{"formula": "BaZnCoF7", "sg": "P21/c", "xc": "r²SCAN+U", "max. atomic moment [μB]": 3.11, "volume magnetization μ0M [T]": 0.00, "lowest energy among non-FM spin configurations, referenced to FM [meV per magnetic atom]": -2}